First-principles data

MoNi$_2$Si$_2$ (P4/mbm) / HSE06 / calculated band gap: 0.0 eV